DFT results

compound	space group	system	lab value	theory	remark	work function [eV]
TiN (titanium mononitride)	Fm-3m	(553) face, stepped surface vicinal to Ti-ended (111), unreconstructed, first excited edge termination in PBEsol at mid-range μ, 2-fold coordinated Ti as least-coordinated atom, 0.33 fewer N atoms per period than bulk and terraces	TiN (Fm-3m): work function = 3.74 eV	RPBE on rescaled PBEsol geometries	not checked against measurements	3.96